Computed values

crystal  space group  system  method  remark  result
monoclinic Cu$_{2}$SnTe$_{3}$  Cm, monoclinic  -  r²SCAN+rVV10  -  D(E) averaged from about 0.4 eV below to about 0.4 eV above E$_{F}$ 0.170 states/eV per atom
Ba4Mg2RhCu  P-6m2  -  r²SCAN+D3(BJ)+SOC  -  D(E) averaged from about 0.4 eV below to about 0.4 eV above E$_{F}$ 0.832 states/eV per atom
cubic TiAl$_{7}$  Fm$\bar{3}$m, cubic  neutral Al vacancy (V$_\text{Al}$) (next to 10 Al and 2 Ti), 32-atom supercell  LDA  -  D(E) averaged from about 0.4 eV below to about 0.4 eV above E$_{F}$ 0.585 states/eV per atom
tetragonal NbRu$_{2}$Pt  P4/mmm, tetragonal  neutral Pt vacancy (V$_\text{Pt}$), 32-atom supercell  r²SCAN  -  D(E) averaged from about 0.4 eV below to about 0.4 eV above E$_{F}$ 0.768 states/eV per atom
hexagonal MoN  P6$_{3}$/mmc, hexagonal  -  LAK  doubtful: the average over energy may be far from the value at the Fermi level itself, and can even change the other way  D(E) averaged from about 0.4 eV below to about 0.4 eV above E$_{F}$ 0.373 states/eV per atom
ScHf3N2  P-3m1  -  LDA  -  D(E) averaged from about 0.4 eV below to about 0.4 eV above E$_{F}$ 0.743 states/eV per atom
cubic ZrRuFeSn  P$\bar{4}$3m, cubic  -  AM05  -  D(E) averaged from about 0.4 eV below to about 0.4 eV above E$_{F}$ 0.371 states/eV per atom
ScTa5Nb10C8  P3m1  middle pair  HISS  -  D(E) averaged from about 0.4 eV below to about 0.4 eV above E$_{F}$ 0.253 states/eV per atom
tetragonal GeTe$_{3}$  P4/mmm, tetragonal  -  PBEsol  -  D(E) averaged from about 0.4 eV below to about 0.4 eV above E$_{F}$ 0.414 states/eV per atom
trigonal MgLaNi$_{2}$Si$_{2}$  P$\bar{3}$m1, trigonal  -  r²SCAN+SOC  -  D(E) averaged from about 0.4 eV below to about 0.4 eV above E$_{F}$ 0.572 states/eV per atom
hexagonal NbS  P$\bar{6}$m2, hexagonal  -  r²SCAN  -  D(E) averaged from about 0.4 eV below to about 0.4 eV above E$_{F}$ 0.582 states/eV per atom
HfZrCS  P-6m2  neutral S vacancy (next to 6 Zr), 32-atom cell  optB88-vdW  -  D(E) averaged from about 0.4 eV below to about 0.4 eV above E$_{F}$ 0.275 states/eV per atom
cubic FeCoGaSi  F$\bar{4}$3m, cubic  neutral Ga on the Fe site (Ga$_\text{Fe}$), 32-atom supercell  r²SCAN+rVV10  doubtful  D(E) averaged from about 0.4 eV below to about 0.4 eV above E$_{F}$ 0.398 states/eV per atom; spin polarisation of the electronic states near the Fermi level 41.90 %; net μ$_{spin}$ per cell 5.466 μ_B; maximum local spin moment 1.333 μ_B
trigonal NbW$_{3}$Se$_{7}$Te  P3m1, trigonal  neutral W vacancy (V$_\text{W}$) (site 2 of 3), 48-atom supercell  rVV10  -  D(E) averaged from about 0.4 eV below to about 0.4 eV above E$_{F}$ 0.358 states/eV per atom
orthorhombic HfWSi  Pnma, orthorhombic  Sb at the Si position (Sb$_\text{Si}$), 1/8 substitution  PBEsol  -  D(E) averaged from about 0.4 eV below to about 0.4 eV above E$_{F}$ 0.449 states/eV per atom
V2Ir3Al  P4/mmm  Sn substituting for Al, 1 in 4  PBEsol  -  D(E) averaged from about 0.4 eV below to about 0.4 eV above E$_{F}$ 0.792 states/eV per atom
monoclinic TlTe  C2/c, monoclinic  In at the Tl position (In$_\text{Tl}$), 1/16 substitution  PBEsol  doubtful  D(E) averaged from about 0.4 eV below to about 0.4 eV above E$_{F}$ 0.270 states/eV per atom
cubic Mn$_{7}$FeAl$_{8}$  Fd$\bar{3}$m, cubic  long dopant–dopant distance  HSE12s  -  D(E) averaged from about 0.4 eV below to about 0.4 eV above E$_{F}$ 0.288 states/eV per atom; spin polarisation of the electronic states near the Fermi level -46.67 %; net μ$_{spin}$ per cell 55.49 μ_B; maximum local spin moment 3.855 μ_B
orthorhombic Ta$_{5}$WAs$_{6}$  Amm2, orthorhombic  -  vdW-DF-C09  -  D(E) averaged from about 0.4 eV below to about 0.4 eV above E$_{F}$ 0.497 states/eV per atom
Ni2AgZnF8  Cmmm  -  r²SCAN  not the ground state; doubtful: the average over energy may be far from the value at the Fermi level itself, and can even change the other way  D(E) averaged from about 0.4 eV below to about 0.4 eV above E$_{F}$ 0.477 states/eV per atom; spin polarisation of the electronic states near the Fermi level -38.52 %
Ba8Pd3Cu  R-3m  -  HSE06  -  D(E) averaged from about 0.4 eV below to about 0.4 eV above E$_{F}$ 0.659 states/eV per atom
monoclinic Sb$_{2}$AsS$_{2}$  C2/m, monoclinic  -  LDA  -  D(E) averaged from about 0.4 eV below to about 0.4 eV above E$_{F}$ 0.049 states/eV per atom
trigonal Ta$_{3}$Nb$_{2}$CN$_{4}$  P3m1, trigonal  neutral N on the C site (N$_\text{C}$), 40-atom supercell  PBEsol  -  D(E) averaged from about 0.4 eV below to about 0.4 eV above E$_{F}$ 0.274 states/eV per atom
trigonal Zr$_{6}$AuBi$_{2}$  P31m, trigonal  neutral Au on the Zr site (Au$_\text{Zr}$) (11-fold site), 27-atom supercell  r²SCAN+SOC  -  D(E) averaged from about 0.4 eV below to about 0.4 eV above E$_{F}$ 0.734 states/eV per atom